hexagonal La2O3, complex formed by a Si dopant on a La site and interstitial H (Si_La–H_i), charge state +1, total spin 1/2, approximate point group C1; HSE06 hybrid DFT (remark: this charge is never the stable one; probably depends on the cell's size); N↑ − N↓ summed over all H atoms: 0.00 electrons; N↑ − N↓ summed over all La atoms: 0.55 electrons; N↑ − N↓ summed over all O atoms: 0.44 electrons; N↑ − N↓ summed over all Si atoms: 0.00 electrons
ZrHfO4 [Pc, monoclinic], complex formed by a Ti dopant on a Hf site and interstitial H (Ti_Hf–H_i), polar orthorhombic phase, Hf and Zr on alternating (001) planes, -3 charge state, spin S = 1, ≈C1 symmetry; PBEsol on HSE06 geometries; N↑ − N↓ summed over all H atoms: 0.02 electrons; N↑ − N↓ summed over all Hf atoms: 0.06 electrons; N↑ − N↓ summed over all O atoms: 0.27 electrons; N↑ − N↓ summed over all Ti atoms: 1.43 electrons; N↑ − N↓ summed over all Zr atoms: 0.21 electrons